HSE06 run on alpha-quartz SiO2 [P3221], Nb on Si's site, charge 0, spin 1/2, about C2 symmetry, nucleus: Nb with 4 O at 1.89 to 1.90 Å, part of the defect and with the most spin (remark: transition-metal guests' couplings missed their lab check; much of the isotropic part may be the PAW potential's error; the PAW potential put a test molecule's isotropic part far off; the orbital term is left out, and may be large) finished: principal ⁹³Nb hyperfine value (smallest in size) = 149 MHz, principal ⁹³Nb hyperfine value (middle in size) = 178 MHz, principal ⁹³Nb hyperfine value (largest in size) = 395 MHz, core-polarization part of the isotropic ⁹³Nb hyperfine coupling = -43.0 MHz